Crystal & Space group & Case & lab value & Theory & Remark & Result \\
\hline
tetragonal In$_{3}$PAs$_{2}$ & No. 119 & - & - & PET-OMat-S (machine-learned potential) & - & average volume per atom 28.6 A^3/atom \\
TaWMo2Co12 & P-6m2 & +1% biaxial strain in the (0001) plane & - & MACE-MPA-0 (machine-learned potential) & - & average volume per atom 11.9 A^3/atom \\
rhombohedral PbHg$_{2}$ZnTe$_{4}$ & No. 160 & - & - & SOGGA & - & m$_{h}$* (harmonic average over directions) 0.166 m₀ \\
CoIrNi4Zn2C2 & I4/mmm & - & - & rev-vdW-DF2 & - & electronic density of states near the Fermi level (within about 0.2 eV) 0.635 states/eV per atom \\
tetragonal Nb$_{3}$Co$_{2}$Cu & No. 123 & - & - & MACE-MPA-0 (machine-learned potential) & without LO-TO splitting & maximum zone-center phonon frequency (no LO-TO splitting) 196 cm⁻¹ \\
cubic MgZn$_{3}$Po$_{4}$ & No. 215 & - & - & BEEF-vdW & - & average volume per atom 35.1 A^3/atom \\
rhombohedral IrNi$_{2}$Si$_{4}$ & No. 166 & - & - & MACE-MPA-0 (machine-learned potential) & without LO-TO splitting & maximum zone-center phonon frequency (no LO-TO splitting) 354 cm⁻¹ \\
orthorhombic Ca$_{3}$LaSe$_{4}$ & No. 65 & - & - & DFT-LDA & - & electronic density of states near the Fermi level (within about 0.2 eV) 0.281 states/eV per atom \\
hexagonal ScB$_{2}$N$_{3}$ & No. 176 & - & - & vdW-DF3-opt2 & doubtful: it includes the strain energy of another functional's geometry & formation energy per atom -1.16 eV/atom \\
orthorhombic tantalum(IV) selenide & No. 42 & - & TaSe2 (2H, P63/mmc): density 8.66 g/cm³ & r2SCAN+D3(BJ) & - & lattice constant a 3.457 Å; b-axis lattice constant 13.04 Å; length of lattice vector c 5.952 Å; calculated density 8.390 g cm⁻³; mean distance to the closest neighbouring atom 2.589 Å \\
CdSnGeO5 & C2/c & - & - & DFT (r2SCAN) & - & formation energy per atom -1.75 eV/atom \\
monoclinic TlCuTiSe$_{3}$ & No. 11 & constrained to the TlCuTiTe$_{3}$ lattice & - & hybrid DFT (HSE06) & - & theoretical direct gap E$_{g}$,dir 1.154 eV \\
Bi4Te2S & R-3m & - & - & r2SCAN+D3(BJ) & - & Hill shear modulus 17.83 GPa; VRH-averaged elastic modulus E 45.29 GPa; elastic constant C$_{11}$ 76.49 GPa; elastic constant C$_{12}$ 23.32 GPa; elastic constant C$_{13}$ 24.48 GPa; elastic constant C$_{33}$ 30.13 GPa \\
trigonal Ga$_{2}$TeS & No. 156 & P3m1 ordering, 33% unlike pairs & - & HSE06+D3 & - & theoretical energy gap 0.55 eV \\
rhombohedral Cd$_{3}$Mg$_{2}$Se$_{4}$Te & No. 160 & - & - & PET-OMAD-S+D3(BJ) (machine-learned potential) & - & Hill shear modulus 12.26 GPa; VRH-averaged elastic modulus E 34.02 GPa; elastic constant C$_{11}$ 71.74 GPa; elastic constant C$_{12}$ 43.03 GPa; elastic constant C$_{13}$ 36.55 GPa; elastic constant C$_{33}$ 75.54 GPa \\
cubic TaMoNiAl & No. 216 & - & - & SOGGA & - & formation energy per atom -0.13 eV/atom \\
Ir3Fe3Pd & Cmcm & at 9 GPa & - & DFT (PBEsol) & - & average volume per atom 12.5 A^3/atom \\
tetragonal barium metastannate & No. 123 & constrained to the BaTiO$_{3}$ lattice & BaSnO3 (cubic perovskite, Pm-3m): band gap 2.99 eV (single crystal, 298 K, indirect, melt-grown, undoped, optical absorption) & DFT (PBEsol) & - & theoretical energy gap 2.18 eV \\
monoclinic NbVB$_{2}$ & No. 11 & P21/m ordering, 40% unlike pairs & - & MS-PBEl & - & electronic density of states near the Fermi level (within about 0.4 eV) 0.287 states/eV per atom \\
tetragonal MnFeAu$_{4}$Zn$_{2}$ & No. 123 & - & - & DFT (r2SCAN) & - & formation energy per atom -0.17 eV/atom \\
hexagonal Nb$_{3}$ZrSi$_{2}$Sn$_{2}$ & No. 187 & - & - & DFT (r2SCAN) & - & calculated density 6.939 g cm⁻³; mean distance to the closest neighbouring atom 2.620 Å; lattice constant a 3.676 Å; length of lattice vector c 27.14 Å; ⟨d⟩ from the Zr site to its 3 NNs 2.619 Å \\
RuCo2NiAl4 & P4/mmm & +1.2% biaxial strain in the (100) plane & - & DFT (r2SCAN) & - & electronic density of states near the Fermi level (within about 0.2 eV) 0.292 states/eV per atom; spin polarization near the Fermi level 15.93 %; max. atomic spin moment m$_{s}$ 0.669 μ_B \\
monoclinic C$_{4}$H$_{2}$N$_{10}$O$_{7}$ & No. 7 & at a pressure of 6 GPa & - & DD-PBE0 & - & theoretical direct gap E$_{g}$,dir 4.049 eV \\
rhombohedral W$_{2}$RuCo$_{3}$ & No. 166 & - & - & PBEsol+DMFT & - & largest persistent d-electron local moment in the paramagnet 0.418 μ_B; largest equal-time local magnetic moment of any d shell 1.530 μ_B; effective mass enhancement 1.468 \\